- CrRhTiO6 in P42nm: r2SCAN+U net magnetic moment μ 0.11 μ_B/atom
- GeN2I2 in C2/m: r2SCAN+rVV10 effective hole mass parallel to a 0.83 m0, m_h* (∥ b) 0.90 m0
- β-bismuth tetratitanate: GW (G0W0@r2SCAN) calculated energy gap 3.76 eV [lab value: Bi2Ti4O11 (monoclinic, C2/c): optical gap = 3.24 eV (powder, UV-Vis diffuse reflectance)]
- K2MnCr2Se6 in C2/m: r2SCAN+rVV10 ⟨V_Bader⟩(K) 21.7 Å^3, ⟨V_Bader⟩(Mn) 10.4 Å^3, ⟨V_Bader⟩(Cr) 10.7 Å^3, ⟨V_Bader⟩(Se) 31.6 Å^3
- CaGaSn2 in I4/mmm: r²SCAN hyperbolic bandwidth 0.00 eV, interband ε_2 averaged over 800–2500 nm 34
- Ca2Al5 in C2/m: r²SCAN V/N 21.6 Å^3/atom
- Y7Al in Fm-3m: r²SCAN mean atoms-in-molecules (AIM) charge on Al -2.26 e
- RbAcPdO3 in C2/m: r²SCAN bulk-to-shear modulus ratio 1.91, speed of longitudinal sound waves 4.11 km/s, transverse elastic wave velocity v_t 2.28 km/s, Debye velocity 2.54 km/s, Debye characteristic temperature 290 K, minimum lattice thermal conductivity 0.71 W m-1 K-1
- TiNi12Si3 in P4/mmm: r²SCAN real permittivity ε′ at 633 nm -11, ε_2 at 633 nm 35
- Ba2YPt4Sn3 in P-4m2: r²SCAN imaginary dielectric function ε_2 (interband only) at 3 eV 9.0, imaginary dielectric function ε_2 (interband only) at 5 eV 6.2
- Sr2MgAu2Zn in Ibam: r²SCAN electron occupation of the 5d subshell per gold atom 9.8, centroid of the occupied Au 5d PDOS (E_F = 0) -4.86 eV, electron occupation of the 3d subshell per zinc atom 10, centroid of the occupied Zn 3d PDOS (E_F = 0) -7.48 eV
- V6MoCr5 in Cmmm: r²SCAN resistivity × MFP, worst axis 8.88 ×10⁻¹⁶ Ω m², current spin polarization -11 %